hybrid DFT (HSE06) gives the point defect Bi<sub>Y</sub> in N<sub>2</sub>TaY (Pnma, #62) (1 of 8 replaced) a D(E) averaged from about 0.4 eV below to about 0.4 eV above E<sub>F</sub> of 0.114 states/eV per atom.
DFT (PBEsol) gives the (101) facet of Fe<sub>2</sub>Ir<sub>3</sub>Zn (P4/mmm, #123) (film 5.2 angstroms in thickness) a γ<sub>surf</sub> of 2.56 J m⁻².
GFN1-xTB (tight binding) predicts that the point defect P<sub>Si</sub> (site 9 of 11) in CGe<sub>4</sub>Si<sub>11</sub> (Pm, #6) (1 of 22 replaced) has a D(E) averaged from about 0.4 eV below to about 0.4 eV above E<sub>F</sub> of 0.154 states/eV per atom.
PET-OMat-S (machine-learned potential) gives a neutral Si vacancy in LaRh2ZnSi (P4/nmm) (30-atom cell, from the pure elements) a ΔE<sub>f</sub> of 3.19 eV.
TM predicts that the (100) surface of Hf2Ni (I4/mcm) (9.5 Å film) has a D(E) averaged from about 0.2 eV below to about 0.2 eV above E<sub>F</sub> of 1.503 states/eV per atom.
DFT (r2SCAN) predicts that the (100) facet of AlAsB<sub>2</sub>P<sub>2</sub> (I-4m2, #119) (film 6.9 angstroms in thickness) has a calculated VBM–CBM gap of 0.00 eV.
SevenNet-0 (machine-learned potential) gives the (100) surface of GaAl4P4As (Imm2) (3.9 Å film) a γ<sub>surf</sub> of 0.62 J m⁻².
DFT (LDA) predicts that the (100) facet of CN<sub>2</sub>Sc<sub>6</sub> (C2/m, #12) (film 20.6 angstroms in thickness) (remark: doubtful: it includes the strain energy of another functional's geometry) has a γ<sub>surf</sub> of 1.43 J m⁻².
DFT (r2SCAN) gives the (100) facet of SrTe<sub>2</sub> (I4/mcm, #140) (film 6.9 angstroms in thickness) a γ<sub>surf</sub> of 0.41 J m⁻².
hybrid DFT (HSE06) predicts that the neutral point defect V<sub>Ca</sub> in AuCaZn<sub>3</sub> (C2/c, #15) (relative to the pure elements, supercell of 30 atoms) (remark: doubtful: it includes the strain energy of another functional's geometry) has a ΔE<sub>f</sub> of 2.10 eV.
DFT (r2SCAN) predicts that Nb<sub>2</sub>Ru<sub>6</sub>TaTi<sub>3</sub> (P-3m1, #164) has an atomic volume of 15.1 Å³/atom.
DFT (r2SCAN) predicts that the (101) facet of CoIrTi<sub>4</sub> (P4/mmm, #123) (film 11.5 angstroms in thickness) has a net magnetization of 0.16 Bohr magnetons per atom.
DFT (LDA) gives the (11-20) facet of CF<sub>2</sub>N<sub>2</sub>Sr<sub>2</sub> (P-3m1, #164) (film 6.0 angstroms in thickness) a conduction band minimum below the vacuum level of 1.55 eV.
r2SCAN0 gives SrCa5Se6 (P-62m) a calculated VBM–CBM gap of 3.54 eV.
vdW-DF2 predicts that Au<sub>2</sub>Ni<sub>4</sub>Sn<sub>7</sub> (C2/m, #12) has a D(E) averaged from about 0.4 eV below to about 0.4 eV above E<sub>F</sub> of 0.396 states/eV per atom.
DFT (r2SCAN) predicts that the point defect In<sub>Si</sub> (5-fold site) in ordered CaZn<sub>2</sub>Ge<sub>0.5</sub>Si<sub>1.5</sub> (C222, #21) (1 of 9 replaced) has a D(E) averaged from about 0.4 eV below to about 0.4 eV above E<sub>F</sub> of 0.196 states/eV per atom.